Computed values

titanium aluminide (TiAl) (P4/mmm, no. 123), freestanding (001) thin film (t = 1.83 nm), 9 atomic layers thick, Al-terminated on both sides, indices refer to the four-atom unit cell; RPBE on rescaled r2SCAN geometries; Fermi-level DOS per atom 0.806 states/(eV atom)
Sc-doped rutile TiO2 with 2 Sc replacing Ti and 2 interstitial Li per 8 formula units, lowest-energy config. found, stress σ = 0, s.g. C2; DFT-PBEsol (remark: not checked against measurements); softest optical mode frequency at Γ (26 atoms per cell, LO-TO splitting not included) 78 1/cm; highest optic-mode wavenumber at the Brillouin-zone centre (cell of 26 atoms, LO–TO splitting omitted) 798 1/cm
bimolecular surface step from Al(CH3CH(CH2)CH3)2* + RuCl2(CO)3* to Al(CH3CH(CH2)CH3)2Cl* + RuCl(CO)3* on RuAl(100) terminated by Al atoms; optB88-vdW//rev-vdW-DF2 (remark: the same calculation in rev-vdW-DF2 missed its lab check); activation barrier with respect to the separately adsorbed reactants 0.58 eV
hydroxylated (0001) surface of α-Al2O3 with a bridging OH density of 15.3 nm⁻², C atom (in C3H7AlO; bonded to H, O and 2 C) of the adsorbed product of the step O-H* + O-AlMe(OiPr)* → (O)2Al(OiPr)* + CH4 (earlier: AlMe2(OiPr) monomer binds at O-H and loses Me as CH4), adsorbate coverage of 0.73 per nm²; PBEsol ΔSCF on r2SCAN+rVV10 geometries (remark: its lab check passed, but had no case like this; the product may have lower forms); C 1s XPS peak position on a binding-energy scale zeroed at the adsorbate-free surface's vacuum level and calibrated with one measured line 290.75 eV
3C-SiC (F-43m), Mn on Si's site, in its lowest form at each charge; DFT-HSE06 (remark: not checked against measurements); elastic dipole P at charge +1, Fermi level at the valence band maximum, with P_ij = P δ_ij (positive for expansion of the host) 1.7 eV
ordered Hf0.5Zr0.5O2 (Pc, no. 7), cobalt substituting for hafnium (Co_Hf), chemically ordered alloy, most stable configuration at every charge state; DD-r2SCAN (remark: not checked against measurements); relaxation volume (charge state -2, electron reservoir at the VBM) 2.7 Å^3; trace of the relaxation volume tensor for q = -2, E_F at the CBM -1.7 Å^3
Zr(OH)2⁻ + O dissociation channel of electron attachment to an isolated ZrO(OH)2 molecule; PBE0-D3(BJ)//ωB97X-D3(BJ) (remark: not checked against measurements); 0 K thermochemical limit for the reaction 6.86 eV
ruthenium (Ru) (P63/mmc, no. 194), under hydrostatic tension; DFT-PBEsol (remark: not checked against measurements; in r2SCAN an instability sets in before the peak); first-peak true stress of the perfect crystal under hydrostatic tensile loading 50.9 GPa; mean linear engineering strain corresponding to the ideal strength 14 %
Be-doped, O-deficient tetragonal ZrO2 (P42/nmc) with Be on 9.38% of cation sites and compensating vacancies on 4.69% of O sites, cell and ions relaxed to zero stress, single Zr29Be3O61 SQS cell; DFT-PBEsol (remark: not checked against measurements; the tetragonal cell is distorted, and is tetragonal only on average); ⟨ε_∞⟩ 5.22
amorphous In-Zn oxide (In:Zn = 2:1), O atom (bonded to 4 In; 2.68 Å from the defect) at an O vacancy holding two H (charge +2; as one H on metal and a hydroxyl; the missing O was bonded to 4 In; nearest metals In at 2.1 Å, In at 2.2 Å, In at 2.7 Å, In at 3.1 Å and In at 3.5 Å); HSE06 on r2SCAN geometries (remark: such values missed their lab check; a learned potential made the glass); ¹⁷O quadrupolar coupling constant C_Q -3.27 MHz
hydrolysis by H2O(l) of the Si–N linkage in hydrogen-rich nitride or polysilazane modeled as the SiH(NH2)2-NHSiH3 cluster, microsolvated by 3 additional waters, in pure water, associative channel; LC-ωPBE-D3(BJ)/SMD//B3LYP-D4 (remark: this method missed its lab check; ωB97M-V's Si-N barriers are far below those from measured etch rates); Gibbs free energy of activation ΔG‡ at 25 °C for the greatest climb from the reactants or any previously reached minimum 70.8 kJ/mol; log10(k_Eyring/s⁻¹) per bond at 25 °C in pure water 0.4
reaction Ni(acac)* + O* → Ni* + CH3C(O)2CHC(CH3)O* on Ni(111), acac: acetylacetonate; harmonic transition-state theory on rev-vdW-DF2 (remark: this method missed its lab check on barriers; only an estimate, as no saddle converged); log10 k_fwd (s⁻¹ per site, unit coverages) at 200 °C -6.8; log10 k_fwd (s⁻¹ per site, unit coverages) at 300 °C -3.6; log10 k_fwd (s⁻¹ per site, unit coverages) at 400 °C -1.3; log10 of the reverse rate constant in s⁻¹ at 300 °C, per site at unit coverages 10.1
molybdenum disilicide (MoSi2) (I4/mmm, no. 139), tungsten diffusing by the vacancy mechanism, replacing molybdenum, with a molybdenum-site vacancy as its partner; RPBE on r2SCAN geometries (remark: not checked against measurements; a structure wasn't relaxed in its final electronic state; activation energies built on it missed their lab check); in-plane migration barrier, (001) plane 6.24 eV; upper bound on the 3D migration barrier 8.49 eV; E_saddle,max (solute hops) − E_min (solute–vacancy pair) 6.24 eV
rutile-structured TiO2 with Ti-site co-substitution of 1 In and 1 V per 8-f.u. supercell, lowest-energy config. found, stress σ = 0, s.g. P1; r2SCAN+rVV10 (remark: not checked against measurements); O-projected weight of the valence band edge 0.98; V weight at the conduction band minimum (CBM) 0.67; O weight at the conduction band minimum (CBM) 0.15; Ti weight at the conduction band minimum (CBM) 0.14
attack of H3PO4(aq) that breaks the Si–N bond of Si(NH2)F2-NH2 (a cluster representing silicon nitride), 3 additional explicit water molecules, 1 M etchant, associative mechanism; ωB97M-V/C-PCM//B3LYP-D4 (remark: this method missed its lab check); ΔG of adduct intermediate IM4 with respect to the separate reactants at 25 °C -49.6 kJ/mol; Gibbs free energy of TS4 (Si–O bond formation) relative to the separated reactants at 25 °C -29.6 kJ/mol; free energy of intermediate 5 (adduct) at 25 °C with respect to the separated reactants -68.1 kJ/mol; INT6 adduct free energy at 25 °C referenced to infinitely separated reactants -96.5 kJ/mol; free energy of the sixth transition state (Si-N bond breaking) relative to the isolated reactants at 25 °C -36.8 kJ/mol; Gibbs free energy of the product complex relative to the separated reactants at 25 °C -98.4 kJ/mol
the aqueous cleavage of the Si-N bond of Si(NHSiH3)3-NH2 (a cluster model of silicon nitride) by OH⁻, 3 further explicit waters, etchant at 1 mol/L, associative path; r2SCAN-D4/SMD//B3LYP-D4 (remark: this method missed its lab check); Gibbs free energy of the reactant complex relative to the separated reactants at 25 °C 23.7 kJ/mol; Gibbs free energy change at 25 °C from the separated reactants to transition state 1 (Si-O bond-forming step) 50.5 kJ/mol; relative free energy ΔG of the adduct IM1 at 25 °C (separated reactants taken as zero) 27.9 kJ/mol; Gibbs free energy of the second transition state (H transfer) relative to the separated reactants at 25 °C 22.3 kJ/mol; ΔG(IM2) relative to isolated reactants (adduct, T = 25 °C) 8.0 kJ/mol; Gibbs free energy of the product complex relative to the separated reactants at 25 °C -55.2 kJ/mol
product complex of the gas-phase ligand exchange Ni(CH2CHCH2)Cp + Si2H6 → NiHCp + CH2CHCH2SiH2SiH3, spin-zero state; PBE0-D3(BJ)//ωB97X-D3(BJ) (remark: not checked against measurements); enthalpy minus the summed enthalpies of the isolated reactants, all at 298 K -43.2 kJ/mol
parallel-stacked bilayer WS2 in AbA BcB registry, ε_xx = ε_yy = -2%, atomic planes listed from the bottom, A/B/C for anions and a/b/c for cations; r2SCAN+rVV10 (remark: not checked against measurements); d_int (distance between the layers' facing atomic planes) 3.162 angstrom; potential step (top vacuum minus bottom vacuum) -46.9 mV; frequency of the shearing vibration between rigid layers 16.1 1/cm; interlayer breathing mode frequency in the rigid-layer approximation 28.6 1/cm; E_VB(K) − E_(VB−1)(K) 52 meV; electrostatic potential offset Δφ of the upper layer relative to the lower (averaged over atomic positions) -45.8 mV
β-silicon nitride, hafnium substituting for silicon adjacent to a silicon-on-nitrogen antisite (Hf_Si–Si_N), charge +3, Cs symmetry, local vibrational mode: the highest of 3 found about its light atoms, mainly a stretch of N-Si; DFT-r2SCAN (remark: further local modes may be missing; may lie within the host's longitudinal optical band); harmonic frequency 1149 1/cm; harmonic LVM frequency ω with ³⁰Si instead of ²⁸Si as the defect Si atom 1144 1/cm
bare Mo(110) versus methylated amorphous SiO2 (a model of SiOCH), with 2.8 Si-CH3 and 1.4 OH per nm², initial uptake of Mo(C6H6)2 with no inhibitor, precursor at 10 Pa; transition-state theory on rev-vdW-DF2//r2SCAN+rVV10 (no better than guessing on published processes) (remark: this method missed its lab check on sticking probabilities; first steps on ideal surfaces, not a film's selectivity; one patch of a glass that a learned potential made; the limits are for a further step that takes 1 s or no time; the slab may have a lower form; this approach missed its lab check on selectivity; uptake on Mo(110) may be too high; uptake on SiOCH may be too low); lower limit of log10 r_uptake(Mo(110)) − log10 r_uptake(SiOCH) at 250 °C 12.0; lower limit of log10 r_uptake(Mo(110)) − log10 r_uptake(SiOCH) at 350 °C 10.8; orders of magnitude by which uptake on Mo(110) is faster than on SiOCH at 250 °C, upper limit 15.2; orders of magnitude by which uptake on Mo(110) is faster than on SiOCH at 350 °C, upper limit 15.6
gas-phase dissociative ionization e⁻ + InEt(hmds) → InEt⁺ + hmds + 2 e⁻, hmds: bis(trimethylsilyl)amido; r2SCAN-D4//ωB97X-D3(BJ) (remark: not checked against measurements); 0 K thermochemical limit for the reaction 8.90 eV
polar orthorhombic (Pca21) HfO2 with Mg on 9.38% of the cation sites and compensating vacancies on 4.69% of the O sites, mechanically free, single Hf29Mg3O61 SQS, monodomain, long axis as 1, polarization as 3, sign of P taken from the fluorite reference; DFT-PBEsol (remark: not checked against measurements); elastic constant C11 323 GPa; elastic constant C22 360 GPa; elastic constant C33 362 GPa; elastic constant C23 120 GPa; elastic constant C13 106 GPa; elastic constant C12 132 GPa
fluorite calcium fluoride, fluorine self-interstitial adjacent to a hydrogen interstitial (F_i–H_i), lowest formation energy configuration for each q; DFT-r2SCAN (remark: not checked against measurements); lowest principal value of the force dipole tensor at defect charge q = 0 (positive when it dilates the crystal) 3.1 eV; second-largest principal component of the elastic dipole tensor for charge state 0 (positive if the defect expands the lattice) 6.4 eV; largest principal value of the elastic dipole tensor in charge state 0 (positive for lattice expansion) 6.4 eV
amorphous In-Ga-Zn oxide (In:Ga:Zn = 1:3:2), O atom (bonded to 1 In, 1 Ga and 1 Zn; 3.71 Å from the defect) at interstitial H (charge +1; as a hydroxyl; nearest metals Ga at 2.5 Å, In at 2.6 Å, Zn at 2.7 Å, Ga at 2.9 Å and Ga at 3.3 Å); HSE06 on r2SCAN geometries (remark: such values missed their lab check; a learned potential made the glass); ¹⁷O quadrupolar coupling constant C_Q 4.71 MHz